Crystal; Space group; Case; Functional; Remark; Result; measured
rhombohedral ZrTi4N5; R-3m; -1% uniaxial strain along [0001]; PBEsol; -; "density of states within about 0.2 eV of the Fermi level 0.398 states/eV per atom; energy relative to the unstrained cell 1.209 meV/atom; uniaxial stress, positive in tension -3.890 GPa"; -
Zn2SeTe; R3m; -; PBEsol+D3(BJ); -; volume 24.2 Å³ per atom; -
monoclinic InSc3O6; Cm; -; SevenNet-0 (machine-learned potential); without LO-TO splitting; highest zone-center phonon 635 cm⁻¹; -
wurtzite zinc oxide; -; -1.5% biaxial strain in the (11-20) plane; PBE+D3(BJ); -; calculated band gap 0.73 eV; unstrained ZnO (wurtzite, P63mc): band gap = 3.2 eV
InAl3P4; R3m; -0.75% biaxial strain in the (10-10) plane; PBE; -; electron effective mass 0.35 electron masses; -
tetragonal zirconium titanate; I-4m2; +2% biaxial strain in the (001) plane; PBEsol; -; volume 13.0 Å³ per atom; -
KLiTe; P4/nmm; -1.5% biaxial strain in the (001) plane; GW (G0W0@PBE); -; calculated smallest direct gap 3.923 eV; -
cubic NaAg3I4; P-43m; +1.5% biaxial strain in the (001) plane; HSE06@PBE; -; calculated band gap 2.85 eV; -
In2Al; I4/mmm; -; PBEsol; -; calculated band gap 0.00 eV; -
tetragonal RhCo3Ni4Al8; P4/mmm; +1.2% uniaxial strain along [001]; PET-OMAD-S (machine-learned potential); -; "energy relative to the unstrained cell 0.227 meV/atom; uniaxial stress, positive in tension 0.570 GPa"; -
orthorhombic W2MoO9; Cmmm; +1.5% uniaxial strain along [001]; SevenNet-0 (machine-learned potential); -; volume 14.6 Å³ per atom; -
InAlPAs; R3m; +2% biaxial strain in the (0001) plane, other dimensions held; HSE06@PBE; -; calculated smallest direct gap 1.333 eV; -